Simulation summary

Co2AlSi2 [P-3m1]
functional: optB86b-vdW
density of states within about 0.4 eV of the Fermi energy: 0.334 states/eV per atom

Ta3B4 [Immm], Hf substituting for Ta (7-fold site), 1 in 15
functional: MGGAC
density of states within about 0.4 eV of the Fermi energy: 0.248 states/eV per atom